Simulation summary

r2SCAN meta-GGA run on Sc5Hf3C8 in No. 166, constrained to the Sc5Hf3N8 lattice finished: nearest-neighbor distance averaged over all atoms = 2.242 Å, average distance from the C site to its 6 nearest neighbors = 2.253 Å
TASK run on Fe13Ga3 in No. 38, at 2.5 GPa finished: N(E) within ~0.4 eV of E_F = 0.471 states/eV per atom, spin polarization around the Fermi energy = -44.65 %, largest local spin magnetic moment μ_spin = 2.856 μB
PBEsol+DMFT run on Fe2NiZnN in No. 123 finished: largest screened d-shell local moment in the paramagnetic phase = 1.455 μB, largest equal-time local magnetic moment of any d shell = 2.151 μB, quasiparticle mass enhancement = 3.379
N12-SX run on C6H4BClF3NO2 in C2/c finished: calculated lowest direct band-gap energy E_dir = 4.983 eV
BLYP run on Ba2Cu2BiAs in No. 187, at 1 GPa finished: N(E) within ~0.4 eV of E_F = 0.183 states/eV per atom
DD-RSH-CAM run on Mg4CdZnS6 in P2/m, at 2 GPa finished: calculated lowest direct band-gap energy E_dir = 3.319 eV
HSE06 hybrid DFT run on BaSrRhH5 in No. 44, -1.2% uniaxial deformation along [100] finished: electron effective mass = 0.62 m₀
HSE06 hybrid DFT run on LaSO in No. 64 finished: calculated lowest direct band-gap energy E_dir = 3.134 eV, median photon energy hν for optical transitions = 8.156 eV
rVV10 run on VSn2PtSe8 in No. 156, +1.6% uniaxial deformation along [0001] finished: atomic volume = 24.5 A^3/atom
PET-OMat-S (machine-learned potential) run on Y2Pt4CdGa in P-3m1 finished: formation energy from the elements = -0.94 eV per atom
OFR2 run on UFeS3 in Cmcm, +2.4% uniaxial strain along [001], other dimensions held finished: calculated band gap E_g = 0.00 eV
DFT (PBEsol) run on MnFe3B4 in No. 12 finished: calculated band gap E_g = 0.00 eV
WC run on La8IrRuZn6 in No. 65 finished: calculated band gap E_g = 0.00 eV
rev-vdW-DF2 run on NbWS2Se2 in Pm, -0.8% biaxial strain in the (001) plane finished: calculated band gap E_g = 0.00 eV
HSE06 hybrid DFT run on InGaS3 in P61, -4.5% uniaxial strain along [0001], other dimensions held finished: nearest-neighbor distance averaged over all atoms = 2.306 Å, shortest Ga–neighbor distance in the first coordination shell = 2.251 Å, maximum distance from Ga to its first-shell neighbors = 2.293 Å
DFT (PBEsol) run on HfNbTaTiC4 in No. 2, under biaxial strain of -2.4% in the (100) plane, other dimensions fixed finished: N(E) within ~0.4 eV of E_F = 0.278 states/eV per atom, strain energy = 29.69 meV/atom, mean in-plane normal stress in the tension-positive convention = -19.05 GPa